formula  space group  system  method  remark  result
Ti_ad on free-standing puckered single-layer SnS  -  -  dielectric-dependent range-separated hybrid r2SCAN  the same atoms are lower as another defect; such values missed their lab check  E(+/-) - E_VBM 1.61 eV; E_CBM - E(+/-) 1.47 eV; position of the +1/-1 defect transition level relative to E_vac -4.06 eV
Si-I  -  Nᵢ, lowest-energy structure taken separately for each charge  HSE06  -  lowest diagonal component of the elastic dipole tensor in its principal axes, for charge state -1 and a Fermi level at the valence band edge (positive if it swells the crystal) 0.5 eV; middle principal elastic dipole moment at charge -1, Fermi level at VBM (sign convention: positive expands the crystal) 0.6 eV; maximum principal elastic dipole, charge -1, EF − E_VBM = 0 (positive for expansion) 17.6 eV
freestanding (001)-oriented HfO₂ thin film 6 cation layers thick, cut from the ferroelectric orthorhombic Pca2_1 phase  -  polar direction [001], H₂O taken up on top and bottom (3 each per 26 Å² cell), faces identified by the polarization of the freshly cut slab  r2SCAN on r2SCAN+rVV10 geometries  not checked against measurements  polymorph energy of the bulk from which the slab was cut, measured from the monoclinic (P21/c) bulk 61.7 meV per cation
zinc-blende GaAs  F-43m  interstitial Fe, charge +1, 3 unpaired electrons, no free-carrier scattering  PBEsol (partly with r2SCAN force constants) + T-matrix and Boltzmann transport  the same calculation in r2SCAN missed its lab check on dopants that give free carriers; the defect's scattering is probably a little low; leaves out scattering by the defect's spin or reorientation; rough, as an atom is too loosely held to be harmonic; sensitive to a small gap between the defect's levels  lattice thermal conductivity (LTC) with 1 × 10^17 defects/cm^3 at room temperature 35.8 W/(m·K); κ_lat(300 K) at a defect concentration of 1×10¹⁸ cm⁻³ 34.8 W/(m·K); phonon thermal conductivity at room temperature and a defect density of 1 × 10¹⁹ cm⁻³ 29.9 W/(m·K); lattice thermal conductivity (LTC) with 1 × 10^20 defects/cm^3 at room temperature 17.5 W/(m·K); κL at room temperature with 1 × 10²¹ defects/cm³ 6.13 W/(m·K)
loss of one O atom from adsorbed MoO₂Cl₂ to the Mo(321) surface, leaving MoOCl₂* and O*  -  -  rev-vdW-DF2  this method puts whole depositions too far uphill  energy of reaction with all species adsorbed separately -0.39 eV
the gas-phase dissociative electron attachment e⁻ + RuH3 → RuH2 + H⁻  -  -  PBE0-D3(BJ)//ωB97X-D3(BJ)  not checked against measurements  thermochemical reaction threshold ΔE(0 K) 1.84 eV
orthorhombic-phase Hf₀.₅Zr₀.₅O₂ layer contacted on both sides by tungsten (001)  -  Zr atom (bonded to 7 O at 2.01 to 2.30 Å; 4.9 Å into the orthorhombic Hf0.5Zr0.5O2 from the electrode's outer plane that the polarization points towards) in a stack  r2SCAN  one small model of the interface  net atomic charge of Zr from Bader analysis of the ground state 2.68 e
4H-SiC  P63mc  interstitial Fe, 4H polytype, charge +2, no free-carrier scattering, 1e20 defects/cm³  HSE06 (partly with r2SCAN force constants) + T-matrix and Boltzmann transport  the same calculation in r2SCAN missed its lab check on dopants that give free carriers; the defect's scattering is probably a little low  average phonon-defect scattering rate at 2 THz 0.33 ns⁻¹; average phonon-defect scattering rate at 3 THz 1.8 ns⁻¹; average phonon-defect scattering rate at 4 THz 6.3 ns⁻¹; average phonon-defect scattering rate at 6 THz 37 ns⁻¹; average phonon-defect scattering rate at 8 THz 110 ns⁻¹; average phonon-defect scattering rate at 12 THz 120 ns⁻¹
clean GaN(101̄0)  -  surface Ga atom (bonded to 3 N, and to Cl of the adsorbate; 0.2 Å below the adsorbate-free surface's top heavy atom) beside reacted SiMe3Cl (split into C2H6ClSi (on Ga and N) and CH3 (on Ga)), adsorption density 1.01 nm⁻²  PBEsol ΔSCF on r2SCAN+rVV10 geometries  its lab check passed, but had no case like this; its calibration, in a metal, may not carry over; other products may be lower  Ga 2p3/2 core-level binding energy (CLBE, from the surface's pre-adsorption vacuum level, aligned to one measured peak) 1121.92 eV
Pb adatom on a free-standing 1T-ZrS₂ monolayer with a nearest-neighbour S divacancy across the layer, one vacancy in the top and one in the bottom face  -  -  r2SCAN+rVV10  this method missed its lab check; may not be converged; the empty opening is metastable  ΔETS for atom permeation, referenced to the gas-phase atom -1.67 eV; energy of the penetration transition state referenced to bulk Pb 1.43 eV; energy at the through-sheet saddle point with respect to an adatom on the defect-free sheet 0.66 eV
melt-quenched amorphous InGaZnO₄ (quench rate 270 K/ps)  -  In atom (bonded to 5 O at 2.09 to 2.24 Å), quenched structure 3, no defects  LAK on r2SCAN geometries  such values missed their lab check, which had only other elements; a learned potential made the glass  ¹¹⁵In NQCC (C_Q) 291 MHz
electron-impact ion-pair formation from gas-phase Si(SiH₃)₂ yielding Si(SiH₃)⁺ and SiH₃⁻  -  -  ωB97M-V//ωB97X-D3(BJ)  not checked against measurements  thermochemical reaction threshold ΔE(0 K) 8.78 eV
ordered Sc₀.₁₂₅Al₀.₈₇₅N  Cm, No. 8  Fe_Sc, chemically ordered alloy  HSE06  less sure for a partly filled d or f shell; a charge may not be stable; the host's gap may be too narrow; this method missed its lab check  E(2+/+) - E_VBM 0.13 eV; E_CBM - E(2+/+) 5.25 eV
Si(NH₂)(OH)₂-NH₂ + H₃PO₄ reaction in water (Si–N bond breaking, silicon nitride cluster model)  -  with 3 extra explicit water molecules and 1 M etchant, via an associative route  ωB97M-V/C-PCM//B3LYP-D4  this method missed its lab check; ωB97M-V's Si-N barriers are far below those from measured etch rates  ΔG‡ at 25 °C (maximum rise in G from the reactants or any prior minimum) 30.1 kJ mol⁻¹; log₁₀(k_TST/s⁻¹) per bond (25 °C, [etchant] = 1 M) 7.5
acid hydrolysis of the Si–O bond in the low-k organosilicate cluster model Si(CH₃)₂(OH)-OSi(OH)₃ by aqueous H₃O⁺  -  with 3 extra explicit water molecules and 1 M etchant, via an associative route  ωB97M-V/SMD//B3LYP-D4  this method missed its lab check; probably too high, as the hydronium must stay beside the bond  complexation free energy at 25 °C (reactant complex minus separated reactants) 22.8 kJ mol⁻¹; Gibbs free energy of the intermediate (adduct) relative to the separated reactants at 25 °C 86.3 kJ mol⁻¹; G_rel(TS2) at 25 °C (Si–O bond rupture, isolated reactants = 0) 95.1 kJ mol⁻¹; G(product complex) − G(separated reactants) at 25 °C 52.5 kJ mol⁻¹
bare tungsten(110)  -  reaction Hf(OtBu)4 → C16H35HfO4* + H* (by C-H scission; Hf(OtBu)4 = tetrakis(tert-butoxo)hafnium) at a full inhibitor layer of 3-hexyne (bound by hexyne → C6H9* + ½ H2; 3.4 per nm²), less one molecule per cell,, 1.48 nm² supercell, gas pressure 10 Pa  transition-state theory on rev-vdW-DF2//r2SCAN+rVV10  not checked against measurements; an unconfirmed saddle; its electronic state is in doubt; with estimated vibrations  kB T² d ln k/dT for the reaction from the adsorbed state at 250 °C 0.90 eV; log k (base 10, k in s⁻¹) for the surface reaction from the adsorbed state at 250 °C 1.0